PBEsol run on LiMnAs [P4/nmm, No. 129], (100) slab, film thickness 9.6 Å (remark: not the ground state) finished: E_vac − EF = 3.40 eV
PBEsol run on ordered Sn0.5Ge0.25Si0.25 [R3m, No. 160] finished: ΔHf = 0.08 eV atom⁻¹
vdW-DF-cx run on ordered Zr0.25Ti0.75N [Cmmm, No. 65], neutral B at an interstitial site, 32-atom simulation cell finished: density of states N(E) averaged over approximately EF ± 0.4 eV = 0.369 states/eV per atom
PBE run on HfTiZrNbO8 [P2] finished: density of states N(E) averaged over approximately EF ± 0.4 eV = 0.326 states/eV per atom, degree of spin polarisation around EF = 56.89 %, largest on-site spin moment = 0.445 μ_B, ΔE_mix vs. C222 Hf2ZrNbO8 and C222 Ti2ZrNbO8 = -0.911 meV per atom